Calculated properties

Q: What does DFT-LDA give for CaTiS3 (space group Pm-3m)?
A: The mean atomic volume is 20.0 Å³ per atom.

Q: What does DFT-LDA give for orthorhombic CrB2 (space group Cmmm) (spins 90° spiral)?
A: The magnetization M is 0.00 μB per atom.

Q: What does r²SCAN give for monoclinic Pt5Cu7 (space group Cm) (+3% biaxial strain in the (001) plane)?
A: The N(E) within ~0.4 eV of EF is 0.601 states/eV per atom, the E(ε) − E(0) is 9.111 meV/atom and the ⟨σ∥⟩ (tension positive) is 3.451 GPa.

Q: What does PET-OMAD-S (machine-learned potential) give for InZrCu4 (space group F-43m)?
A: The modulus of rigidity (Hill average) is 34.55 GPa, the Hill-averaged Young's modulus is 95.10 GPa, the elastic tensor component C11 is 150.2 GPa, the elastic tensor component C12 is 116.7 GPa, the elastic tensor component C44 is 55.84 GPa and the polycrystalline Poisson's ratio ν (Hill average) is 0.376.

Q: What does r²SCAN give for cubic Laves phase UIr2 (remark: doubtful)?
A: The longitudinal wave velocity of the polycrystalline aggregate is 4.308 km/s, the isotropic aggregate VS is 2.305 km/s and the Debye temperature from elastic constants is 293.5 K.
Measurements on UIr2 (Fd-3m) find a Debye temperature of 227 K (MgCu2 type, polycrystal, calorimetric, low-temperature specific heat).

Task: estimate the HSE result for tetragonal SrAg2S2 (space group I4/mmm).
Answer: calculated electronic band gap 1.55 eV

Task: estimate the HSE result for Mg4ZnS5 (space group R3m) (-1.5% uniaxial strain along [11-20]).
Answer: a-axis length 3.969 Å, cell length c 48.80 Å, D_calc 2.443 g/cm3, mean nearest-neighbor separation 2.410 Å, minimum first-shell distance around S 2.347 Å and first-shell S bond distance (max.) 2.451 Å

Task: estimate the MGGAC result for triclinic KAgHgS2 (space group P1) (remark: doubtful).
Answer: harmonic average of the effective mass of holes over crystal directions 0.558 m_0

Q: What does r²SCAN give for rhombohedral CeNF (space group R-3m) (on the lattice of ThNF)?
A: The harmonic average of the effective mass of holes over crystal directions is 1.563 m_0, the modulus of rigidity (Hill average) is 43.19 GPa, the Hill-averaged Young's modulus is 105.6 GPa, the elastic tensor component C11 is 142.4 GPa and the elastic tensor component C12 is 46.01 GPa.

Q: What does HSE give for tetragonal Sr2Ca2PBiO (space group I4mm)?
A: The mean atomic volume is 26.3 Å³ per atom.

Q: What does GGA-PBEsol give for orthorhombic CeNiAlGa3 (space group Cmcm)?
A: The D_calc is 7.119 g/cm3, the mean nearest-neighbor separation is 2.528 Å, the a-axis length is 4.086 Å, the b-axis lattice constant is 15.40 Å, the cell length c is 6.451 Å and the average distance from the Ga site to its first coordination shell is 2.803 Å.

Q: What does PET-OMat-S (machine-learned potential) give for rhombohedral Sc2Y2GaN5 (space group R-3m)?
A: The lowest Γ-point phonon frequency excluding acoustic modes (imaginary reported as negative) is 58.25 cm-1.

Task: estimate the GGA-PBEsol result for rhombohedral Mn12Ge5 (space group R32) (remark: doubtful).
Answer: formation enthalpy -0.10 eV atom⁻¹

Task: estimate the r²SCAN result for rhombohedral Ti2Cr2C3N (space group R-3m).
Answer: N(E) within ~0.2 eV of EF 0.441 states/eV per atom

Task: estimate the PET-OMAD-S+D3(BJ) (machine-learned potential) result for monoclinic C7H3F2N (space group P21/m) (at 4 GPa).
Answer: lowest Γ-point phonon frequency excluding acoustic modes (imaginary reported as negative) 35.27 cm-1

Q: What does SevenNet-0 (machine-learned potential) give for cubic Mo12IrRh3 (space group Fm-3) (remark: without LO-TO splitting)?
A: The highest phonon wavenumber at q = 0 (without LO–TO splitting) is 222 cm-1.

Task: estimate the LAK result for tetragonal Fe6GaTl (space group P4/mmm) (remark: doubtful: it includes the strain energy of another functional's geometry).
Answer: formation enthalpy 0.27 eV atom⁻¹

Q: What does HSE give for monoclinic CsInSe3 (space group Cc) (on the lattice of CsAlSe3)?
A: The mean nearest-neighbor separation is 2.669 Å and the mean bond length between the In site and its 4 nearest neighbours is 2.575 Å.

Task: estimate the HISS result for orthorhombic VZnHgGa (space group Pmma).
Answer: N(E) within ~0.4 eV of EF 0.236 states/eV per atom

Task: estimate the PET-OMat-S+D3(BJ) (machine-learned potential) result for tetragonal Y3Sc2In2N7 (space group I4/mmm) (remark: without LO-TO splitting).
Answer: highest phonon wavenumber at q = 0 (without LO–TO splitting) 627 cm-1

Task: estimate the MS0 result for tetragonal CaZr4N5 (space group I4/m).
Answer: calculated electronic band gap 0.00 eV

Q: What does GGA-PBEsol give for monoclinic Y3ScGeBiTe2 (space group Pm)?
A: The N(E) within ~0.2 eV of EF is 0.301 states/eV per atom.

Task: estimate the RS-DDH result for monoclinic Mg4WTe3O16 (space group C2) (-1% biaxial strain in the (001) plane).
Answer: calculated minimum direct band gap 5.123 eV

Task: estimate the DFT-LDA result for cubic Sr2FeZnO6 (space group Fm-3m) (at 6 GPa).
Answer: magnetization M 0.40 μB per atom